BaZrO₃ (barium zirconium oxide) (No. 167), interstitial O (Oᵢ)
functional: r2SCAN with HSE06 band edges
remark: further charges may be stable
charge-state transition level (2-/0) referenced to the VBM: 2.53 eV
charge-state transition level (2-/0) under the CBM: 2.17 eV

Cu₂CdGeSeS₃ (No. 8), F-for-S substitution (FS), site 2a: 0.89 0 0.75
functional: r2SCAN with HSE06 band edges
charge-state transition level (-/+) referenced to the VBM: 0.88 eV
charge-state transition level (-/+) under the CBM: 0.53 eV

ZnGa2Se4 (P-42m), interstitial H
functional: HSE06
charge-state transition level (-/+) referenced to the VBM: 1.93 eV
charge-state transition level (-/+) under the CBM: 0.25 eV

α-Al2O3 (R-3c), Ca on Al's site next to Zr on Al's site
functional: HSE06
charge-state transition level (2-/-) referenced to the VBM: 7.78 eV
charge-state transition level (2-/-) under the CBM: 0.33 eV

corundum-type gallium sesquioxide, C-for-O substitution (CO)
functional: r2SCAN with HSE06 band edges
charge-state transition level (2+/3+) referenced to the VBM: 2.45 eV
charge-state transition level (2+/3+) under the CBM: 2.17 eV
charge-state transition level (2-/-) referenced to the VBM: 3.99 eV
charge-state transition level (2-/-) under the CBM: 0.64 eV

SrCa(CO₃)₂ (No. 26), O monovacancy (VO), Wyckoff position 2b at (0.5, 0.15, 0.88)
functional: r2SCAN with HSE06 band edges
charge-state transition level (2-/-) referenced to the VBM: 6.53 eV
charge-state transition level (2-/-) under the CBM: 0.26 eV

InAlN₂ (No. 122), N on the In site (NIn)
functional: r2SCAN with HSE06 band edges
charge-state transition level (0/+) referenced to the VBM: 1.54 eV
charge-state transition level (0/+) under the CBM: 0.99 eV
charge-state transition level (-/0) referenced to the VBM: 2.24 eV
charge-state transition level (-/0) under the CBM: 0.30 eV

Ag₂CdGeTeSe₃ (No. 8), Li-for-Cd substitution (LiCd)
functional: r2SCAN+rVV10 with HSE06 band edges
charge-state transition level (-/0) referenced to the VBM: 0.03 eV
charge-state transition level (-/0) under the CBM: 0.66 eV

Na₃ScF₆ (sodium hexafluoroscandate) (No. 14), S-for-F substitution (SF), 4e site (0.25, 0.71, 0.42)
functional: HSE06
remark: further charges may be stable
charge-state transition level (+/3+) referenced to the VBM: 3.01 eV
charge-state transition level (+/3+) under the CBM: 6.32 eV
charge-state transition level (0/+) referenced to the VBM: 4.11 eV
charge-state transition level (0/+) under the CBM: 5.22 eV
charge-state transition level (-/0) referenced to the VBM: 5.02 eV
charge-state transition level (-/0) under the CBM: 4.31 eV

LaTaO₄ (lanthanum orthotantalate) (No. 36), H interstitial (Hᵢ)
functional: HSE06
remark: The perfect crystal gains by a distortion that a defect or a carrier set off in another calculation, so it is probably unstable at 0 K, and these numbers are for the undistorted form
charge-state transition level (-/+) referenced to the VBM: 3.91 eV
charge-state transition level (-/+) under the CBM: 1.06 eV

L-Mg₂NF, S-for-N substitution (SN)
functional: HSE06
charge-state transition level (0/+) referenced to the VBM: 3.56 eV
charge-state transition level (0/+) under the CBM: 0.04 eV

C-type yttrium sesquioxide, vacancy-Ge pair (VO–GeY)
functional: r2SCAN
charge-state transition level (+/3+) referenced to the VBM: 1.91 eV
charge-state transition level (-/+) referenced to the VBM: 3.55 eV
charge-state transition level (2-/-) referenced to the VBM: 3.82 eV
charge-state transition level (3-/2-) referenced to the VBM: 4.29 eV

CaTiTeO6 (P312), N on O's site
functional: r2SCAN with HSE06 band edges
charge-state transition level (0/+) referenced to the VBM: 1.35 eV
charge-state transition level (0/+) under the CBM: 2.94 eV
charge-state transition level (-/0) referenced to the VBM: 2.56 eV
charge-state transition level (-/0) under the CBM: 1.74 eV

W₃Te₂Se₄ (No. 187), W monovacancy (VW), site 1a: 0 0 0
functional: r2SCAN+rVV10 with HSE06 band edges
charge-state transition level (+/2+) referenced to the VBM: 0.10 eV
charge-state transition level (+/2+) under the CBM: 0.99 eV
charge-state transition level (0/+) referenced to the VBM: 0.41 eV
charge-state transition level (0/+) under the CBM: 0.68 eV
charge-state transition level (-/0) referenced to the VBM: 0.75 eV
charge-state transition level (-/0) under the CBM: 0.34 eV

CdZnSe₂ (No. 115), Al-for-Zn substitution (AlZn)
functional: HSE06
charge-state transition level (0/+) referenced to the VBM: 1.82 eV
charge-state transition level (0/+) under the CBM: 0.02 eV

Pr₅Si₂O₈(SeO₃)₃F (No. 2), Mg-for-Pr substitution (MgPr), site multiplicity 2, Wyckoff letter i, coordinates 0.31, 0.92, 0.14
functional: r2SCAN with HSE06 band edges
remark: 4f levels left out
charge-state transition level (-/0) referenced to the VBM: 1.39 eV
charge-state transition level (-/0) under the CBM: 4.19 eV